DFT results

NbMoAs4 (niobium molybdenum arsenide) [P1, no. 1] / GGA-PBE / density of states within about 0.4 eV of the Fermi level: 0.425 states/eV per atom
β-TaNO [P21/c] / r²SCAN (remark: doubtful: it includes the strain energy of another functional's geometry) / formation energy: -2.20 eV/atom
alpha-potassium borohydride (110) surface [F-43m, no. 216], film 9.4 angstroms in thickness / PBEsol+D3(BJ) (remark: doubtful: it includes the strain energy of another functional's geometry) / surface energy: 0.36 J/m2
As2 Ga2 In1 Sb1 (11-20) surface [P3m1, no. 156], film 4.3 angstroms in thickness / MACE-MPA-0+D3(BJ) (machine-learned potential) / surface energy: 0.60 J/m2
NbMo2ReS8 (niobium molybdenum rhenium sulfide) [Pm, no. 6] / rev-vdW-DF2 (remark: doubtful: it includes the strain energy of another functional's geometry) / formation energy: -1.09 eV/atom
BiSbSeTe2 [R3m], neutral Bi-on-Sb antisite, 35-atom cell / PBE+D3(BJ) / mean outward shift of the defect site's first shell of neighbours: 0.050 Å / largest shift of a host atom: 0.076 Å
Al1 Cu1 N4 Si2 [I-4, no. 82], indium incorporated on the aluminum sublattice (In(Al)), 1 in every 4 substituted / GGA-PBE / lattice constant a: 4.434 Å / lattice constant c: 8.390 Å / mean distance from the doped site to its 4 nearest neighbours: 2.119 Å / change in volume per atom: 2.853 %
NiGa2Se4 (nickel gallium selenide) [I-42m, no. 121] / PET-OMat-S (machine-learned potential) / volume: 24.2 Å³/atom
L11 NiCu / GGA-PBEsol (remark: doubtful) / density of states within about 0.4 eV of the Fermi level: 0.917 states/eV per atom / spin polarisation near the Fermi level: -19.33 % / largest spin moment on one atom: 0.202 μB
CsCl-type AlRh, platinum incorporated on the rhodium sublattice (Pt(Rh)), dopant: Pt, 6.25% / r²SCAN (remark: doubtful) / density of states within about 0.4 eV of the Fermi level: 0.324 states/eV per atom
ordered AlP0.75As0.25 (010) surface [Cm, no. 8], film 7.9 angstroms in thickness / HSE06@PBE / calculated band gap: 2.09 eV
ordered AlP0.25As0.75 [Amm2, no. 38], tin incorporated on the aluminum sublattice (Sn(Al)) (next to 2 As and 2 P), 1 in every 32 substituted / GGA-PBEsol (remark: doubtful) / substitution energy: 1.58 eV
RuCoSi2 (ruthenium cobalt silicide) [P21, no. 4], (100) surface plane, film 9.1 angstroms in thickness / GGA-PBEsol / surface energy: 2.69 J/m2
Ca3SnTe4 (calcium tin telluride) [Pm-3m, no. 221] / DFT-LDA / elastic Debye temperature: 241.0 K
Li2Si (lithium silicide) [R-3m, no. 166] / MACE-MPA-0 (machine-learned potential) / volume: 17.0 Å³/atom
C2 Ge1 Si2 Sn1 [I-4m2, no. 119] / r²SCAN+rVV10 / density of states within about 0.2 eV of the Fermi level: 0.086 states/eV per atom
Ta2O5 [C2/m], (001) surface, 13.8 Å film / LAK / electron affinity: 3.91 eV [observed: Ta2O5 (phase not stated): electron affinity = 3.3 eV]
Cd1 Cl1 S2 Sb1 (001) surface [Pnma, no. 62], film 19.2 angstroms in thickness / HSE / electron affinity: 4.31 eV
S2 Se4 Sn3 [Cm, no. 8], two-dimensional structure, layer number N = 1 / GGA-PBEsol / calculated smallest direct gap: 0.791 eV
ordered Zr0.5Ti0.5Si2 [F222, no. 22], arsenic incorporated on the silicon sublattice (As(Si)) (next to 9 Si, 2 Ti and 3 Zr), dopant: As, 25% / r²SCAN / density of states within about 0.4 eV of the Fermi level: 0.307 states/eV per atom
Ba3HfTi2O9 (barium hafnium titanium oxide) [Pmm2, no. 25], vanadium incorporated on the titanium sublattice, 1 in every 4 substituted / HSE / calculated gap between filled and empty levels: 2.644 eV / net spin moment of the cell: 1 μB / largest spin moment on one atom: 0.972 μB
NbMoGe4 (niobium molybdenum germanide) [Pmc21, no. 26] / GGA-PBEsol / density of states within about 0.4 eV of the Fermi level: 0.369 states/eV per atom
ZnPtAs2 [R3m], (11-20) surface, 4.1 Å film / GGA-PBE / calculated smallest direct gap: 0.871 eV
Al5 Ga3 S3 Se3 Te2 [P3m1, no. 156] / PBE+D3(BJ) / density: 3.925 g/cm³ / mean distance to the nearest neighbour: 2.458 Å / lattice constant a: 3.767 Å / lattice constant c: 32.09 Å / mean distance from Ga to its 4 nearest neighbours: 2.445 Å / mean distance from Al to its 4 nearest neighbours: 2.502 Å
zinc blende Si0.5Ge0.5 (110) surface, hydrogen-terminated film, 7.9 Å thick / WC / ionization potential: 4.28 eV
Pb3ZrTi2O9 (lead zirconium titanium oxide) [Cmm2, no. 35], neutral missing oxygen atom (v(O)) (next to 2 Ti), 30-atom cell, chemical potentials of the pure elements / MACE-MPA-0+D3(BJ) (machine-learned potential) / formation energy: 5.02 eV
ordered BaGe0.5Si0.5 (010) surface [Amm2, no. 38], film 5.0 angstroms in thickness / AM05 / density of states within about 0.2 eV of the Fermi level: 0.696 states/eV per atom
Mo1 S1 Se1 [P63mc, no. 186], two-dimensional structure, 4 ML / CHGNet 0.3.0+D3(BJ) (machine-learned potential) / cleavage energy: 0.54 J/m2
NiH [Fm-3m], (001) surface, 9.2 Å film / GGA-PBE (remark: doubtful) / density of states within about 0.2 eV of the Fermi level: 0.541 states/eV per atom
Al1 As3 Ga3 P1 (010) surface [Cm, no. 8], film 9.9 angstroms in thickness / r²SCAN / mean distance to the nearest neighbour: 2.390 Å / distance between the film's outermost nuclei: 8.485 Å / shortest distance between two atoms: 2.320 Å
ordered W0.5Mo0.5O3 [Pm, no. 6] / rVV10 / lattice constant a: 3.876 Å / lattice constant b: 3.746 Å / lattice constant c: 7.289 Å / density: 6.063 g/cm³ / mean distance to the nearest neighbour: 1.791 Å / β of the conventional cell: 103.4 °
ZrTi2C (zirconium titanium carbide) [P63/mmc, no. 194] / PET-OMAD-S (machine-learned potential) / shear modulus (Hill average): 49.82 GPa / Young's modulus (Hill average): 130.6 GPa / elastic constant C11: 232.5 GPa / elastic constant C12: 92.50 GPa / elastic constant C13: 59.42 GPa / elastic constant C33: 170.8 GPa